Simulation summary

Within LDA, a (001) surface slab of manganese selenide (MnSe) (ca. 8 Å thick) (remark: not the ground state) is found to have a theoretical bandgap of 0.00 eV. Within r²SCAN, Zn3Al2Si3N8 (No. 6) is found to have a theoretical bandgap of 2.42 eV. Within GGA-PBE, a neutral Ge vacancy in rutile GeO2 (24-atom supercell, Ge-rich conditions) is found to have a ΔEf of 10.87 eV. A (001) film of HfZrO4 (about 7 Å thick ({100} on the underlying tetragonal axes)) was studied in GGA-PBEsol, where its unit cell dimension a equals 3.570 Å, its unit-cell edge length b equals 5.153 Å, its mean nearest-neighbour distance equals 2.008 Å and its distance between the outermost atomic planes equals 5.677 Å. A neutral Se-on-Ga antisite (site 2 of 2) in defect chalcopyrite HgGa2Se4 (I-4) (35-atom cell) was studied in LDA, where its net spin magnetization integrated over the cell equals 1 μ_B and its maximum spin magnetic moment on a single atom equals 0.409 μ_B. ruthenium cobalt silicide (RuCoSi) (No. 189) was studied in LAK, where its density of states within about 0.4 eV of the Fermi energy equals 0.580 states/eV per atom, its spin polarisation near the Fermi level equals -47.95 % and its maximum spin magnetic moment on a single atom equals 1.874 μ_B. The (11-20) facet of indium gallium arsenide (In4GaAs5) (No. 160) (thickness t = 6.4 Å) was studied in GGA-PBEsol, where its valence band maximum below the vacuum level equals 4.95 eV. Within SevenNet-0 (machine-learned potential), GeSb2Te4 (No. 160) (remark: doubtful: it includes the strain energy of another functional's geometry) is found to have a ΔEf of -0.14 eV per atom. As measured, GeSb2Te4 (layered tetradymite-like, R-3m) has a formation enthalpy of -79.14 kJ/mol (298 K, silver-saturated, extrapolated from 455-505 K, EMF of galvanic cells). Within rVV10, a substitutional O impurity at the S site (site 1 of 4) in tungsten molybdenum sulfide (WMo3S8) (No. 187) (1 in every 24 substituted) is found to have a theoretical maximum bandgap in the neighbourhood of the Fermi energy of 0.741 eV and a theoretical occupied-unoccupied gap of 0.741 eV. GeBi2Se2Te2 (No. 160) was studied in HSE, where its theoretical bandgap equals 0.82 eV. A substitutional Pb impurity at the Mo site in intermetallic WMoPt2 (No. 25) (1 in every 8 substituted) was studied in PET-OMat-S (machine-learned potential), where its substitution energy E_sub equals 2.52 eV. Within r²SCAN, a substitutional Ga impurity at the Ni site in Ni4TiSiO8 (No. 216) (1 in every 8 substituted) is found to have a theoretical maximum bandgap in the neighbourhood of the Fermi energy of 2.200 eV and a theoretical occupied-unoccupied gap of 0.000 eV.